Compound	Case	Method	Remark	Result
porous organosilicate glass (SiCOH) with two methyl groups to three Si (modelled as Si27C18O45H54)	one triplet O2 molecule	transition-state theory on r2SCAN+rVV10	not checked against measurements; the glass is a bond-switching model; the search can miss sites where the gas takes an electron or reacts; may be far too high, as there is hardly a barrier; uncertain by an order of magnitude or more; a real film may be far more permeable; in some cells the top is approximate, as no saddle converged, or a lower path may be missing	log10 of the permeation coefficient in mol/(m·s·Pa) (low-pressure limit, 25 °C, median of 5 cells) -11.1; log10 of the permeation coefficient in mol/(m·s·Pa) (low-pressure limit, 200 °C, median of 5 cells) -11.6; log10 of the permeation coefficient in mol/(m·s·Pa) (low-pressure limit, 400 °C, median of 5 cells) -11.8
amorphous-phase SiO2	one HF molecule	transition-state theory on rev-vdW-DF2 on r2SCAN+rVV10 geometries	not checked against measurements; a learned potential made the glass; may hold only below about 10^4 Pa; uncertain by an order of magnitude or more; a real film may be far more permeable; in some cells a lower path may be missing, or one of the path's saddles is unconfirmed, so the barrier may be too low	log10 of the permeation coefficient in mol/(m·s·Pa) (low-pressure limit, 25 °C, median of 5 cells) -17.8
carbon-bridged OSG (SiCOH) with bridging CH2:O = 1:3 (model Si32C16O48H32)	one N2 molecule, at the bottleneck window of one cell, a ring made up of 8 Si, 2 C and 6 O, centered 1.65 Å from the nearest atom of the guest-free glass, shortest contact r(N···H) = 2.45 Å	transition-state theory on r2SCAN+rVV10	not checked against measurements; the glass is a bond-switching model; uncertain by an order of magnitude or more; a real film may be far more permeable	log₁₀ gas permeability in mol·m/(m²·s·Pa), that cell, dilute limit, 25 °C -24.3; log₁₀ gas permeability in mol·m/(m²·s·Pa), that cell, dilute limit, 200 °C -20.7; log₁₀ gas permeability in mol·m/(m²·s·Pa), that cell, dilute limit, 400 °C -18.7
hydrogenated amorphous carbon (a-C:H) with 36% H (modelled as C96H54)	one Kr atom	transition-state theory on r2SCAN on r2SCAN+rVV10 geometries	not checked against measurements; the glass is a bond-switching model; uncertain by an order of magnitude or more; a real film may be far more permeable	log10 of the permeation coefficient in mol/(m·s·Pa) (low-pressure limit, 25 °C, median of 5 cells) -68.0; log10 of the permeation coefficient in mol/(m·s·Pa) (low-pressure limit, 200 °C, median of 5 cells) -48.1; log10 of the permeation coefficient in mol/(m·s·Pa) (low-pressure limit, 400 °C, median of 5 cells) -38.0
amorphous SiOCN with 11% H (modelled as Si40O40N18C10H14)	one He atom, at one cell's bottleneck, in a ring of 7 Si, 2 N and 5 O atoms, centred 1.76 Å from the nearest atom of the undisturbed glass, closest contact He to O 2.18 Å	transition-state theory on r2SCAN+rVV10	not checked against measurements; the glass is a bond-switching model; uncertain by an order of magnitude or more; a real film may be far more permeable	log₁₀ gas permeability in mol·m/(m²·s·Pa), that cell, dilute limit, 25 °C -24.4; log₁₀ gas permeability in mol·m/(m²·s·Pa), that cell, dilute limit, 200 °C -20.3; log₁₀ gas permeability in mol·m/(m²·s·Pa), that cell, dilute limit, 400 °C -18.2
hydrogenated amorphous silicon carbide (SiC:H) with 42% H (modelled as Si40C44H60)	one Ne atom	transition-state theory on r2SCAN+rVV10	not checked against measurements; the glass is a bond-switching model; uncertain by an order of magnitude or more; a real film may be far more permeable	log10 of the permeation coefficient in mol/(m·s·Pa) (low-pressure limit, 25 °C, median of 5 cells) -28.8; log10 of the permeation coefficient in mol/(m·s·Pa) (low-pressure limit, 200 °C, median of 5 cells) -23.3; log10 of the permeation coefficient in mol/(m·s·Pa) (low-pressure limit, 400 °C, median of 5 cells) -20.4
amorphous SiO2 with one OH group to six Si (modelled as Si36O75H6)	one CO2 molecule, at one cell's bottleneck, centred 2.14 Å from the nearest atom of the undisturbed glass, closest contact O to H 1.83 Å	transition-state theory on r2SCAN+rVV10	not checked against measurements; the glass is a bond-switching model; a lower path may be missing; uncertain by an order of magnitude or more; a real film may be far more permeable	log₁₀ gas permeability in mol·m/(m²·s·Pa), that cell, dilute limit, 200 °C -18.3; log₁₀ gas permeability in mol·m/(m²·s·Pa), that cell, dilute limit, 400 °C -17.4
hydrogen-free a-SiOC containing 9 at.% carbon (Si42C10O64 cell)	one He atom, diffusion bottleneck of a single cell, in an Si7O7 ring, centered 2.3 Å from the closest atom of the guest-free glass, closest contact d(He–O) = 2.38 Å	transition-state theory on r2SCAN+rVV10	not checked against measurements; the glass is a bond-switching model; uncertain by an order of magnitude or more; a real film may be far more permeable	log₁₀ gas permeability in mol·m/(m²·s·Pa), that cell, dilute limit, 25 °C -15.8; log₁₀ gas permeability in mol·m/(m²·s·Pa), that cell, dilute limit, 200 °C -14.8; log₁₀ gas permeability in mol·m/(m²·s·Pa), that cell, dilute limit, 400 °C -14.2; log₁₀ gas permeability in mol·m/(m²·s·Pa), that cell, dilute limit, 900 °C -13.7
trigonally bonded (sp²) a-BN	one Kr atom, in one cell's bottleneck window, ringed by 7 boron and 7 nitrogen atoms, centered 1.55 Å from the nearest atom of the unperturbed matrix, closest approach 2.43 Å between krypton and boron	transition-state theory on r2SCAN+rVV10	not checked against measurements; the glass is a bond-switching model; bonds of the glass change; uncertain by an order of magnitude or more; a real film may be far more permeable	log₁₀ gas permeability in mol·m/(m²·s·Pa), that cell, dilute limit, 25 °C -94.3; log₁₀ gas permeability in mol·m/(m²·s·Pa), that cell, dilute limit, 200 °C -64.8; log₁₀ gas permeability in mol·m/(m²·s·Pa), that cell, dilute limit, 400 °C -49.9
phosphosilicate glass with one P to eight Si (modelled as Si32P4O74)	one NH3 molecule	transition-state theory on r2SCAN on r2SCAN+rVV10 geometries	not checked against measurements; the glass is a bond-switching model; may hold only below about 10^3 Pa; uncertain by an order of magnitude or more; a real film may be far more permeable; in some cells a lower path may be missing	log10 of the permeation coefficient in mol/(m·s·Pa) (low-pressure limit, 25 °C, median of 5 cells) -23.7
amorphous Si4O5N2	one CH4 molecule, at one cell's bottleneck, in a ring of 9 Si, 2 N and 7 O atoms, centred 1.94 Å from the nearest atom of the undisturbed glass, closest contact H to N 2.05 Å	transition-state theory on r2SCAN+rVV10	not checked against measurements; a learned potential made the glass; uncertain by an order of magnitude or more; a real film may be far more permeable	log₁₀ gas permeability in mol·m/(m²·s·Pa), that cell, dilute limit, 25 °C -66.8; log₁₀ gas permeability in mol·m/(m²·s·Pa), that cell, dilute limit, 200 °C -48.0; log₁₀ gas permeability in mol·m/(m²·s·Pa), that cell, dilute limit, 400 °C -38.4; log₁₀ gas permeability in mol·m/(m²·s·Pa), that cell, dilute limit, 900 °C -28.6
borophosphosilicate glass (Si28B6P4O75, B:P:Si = 3:2:14)	one Ne atom, one cell's bottleneck, ring composition 5 Si, 1 B, 1 P, 7 O, center 2.04 Å from the nearest unperturbed host atom, shortest guest–host distance 2.45 Å (Ne–O)	transition-state theory on r2SCAN+rVV10	not checked against measurements; the glass is a bond-switching model; the top is approximate, as no saddle converged; uncertain by an order of magnitude or more; a real film may be far more permeable	log₁₀ gas permeability in mol·m/(m²·s·Pa), that cell, dilute limit, 25 °C -17.4; log₁₀ gas permeability in mol·m/(m²·s·Pa), that cell, dilute limit, 200 °C -15.9; log₁₀ gas permeability in mol·m/(m²·s·Pa), that cell, dilute limit, 400 °C -15.2; log₁₀ gas permeability in mol·m/(m²·s·Pa), that cell, dilute limit, 900 °C -14.3
amorphous SiBCN containing 8 atomic percent hydrogen (modeled as Si28B24N54C8H10)	one NH3 molecule	transition-state theory on r2SCAN on r2SCAN+rVV10 geometries	not checked against measurements; the glass is a bond-switching model; for the intact gas, which may also react with the glass; uncertain by an order of magnitude or more; a real film may be far more permeable; in some cells the gas only turns or shifts at the saddle, or the barrier is only a lower bound for its path, or a lower path may be missing, or counted from a lower form of the glass	log10 of the permeation coefficient in mol/(m·s·Pa) (low-pressure limit, 200 °C, median of 5 cells) -26.0; log10 of the permeation coefficient in mol/(m·s·Pa) (low-pressure limit, 400 °C, median of 5 cells) -22.9